RPBE-D3//r2SCAN+rVV10 run on WCl5 adsorbed on bare β-Ga2O3(010), coverage 0.73 per nm², reacted: split into WCl4 (on Ga and O) and Cl (on Ga), 1 W-Cl bond opened (remark: not checked against measurements; the surface is metastable, as it has a lower form; other products may be lower) finished: reaction energy for chemisorption from the gas, with reaction at the surface (negative = exothermic) = -4.06 eV
rev-vdW-DF2//r2SCAN+rVV10 run on WCl5 on the bare (111) surface of bixbyite In2O3, coverage 0.56 per nm², reacted: split into WCl4 (on In and O) and Cl (on In), 1 W-Cl bond opened (remark: not checked against measurements; other products may be lower) finished: reaction energy for chemisorption from the gas, with reaction at the surface (negative = exothermic) = -2.87 eV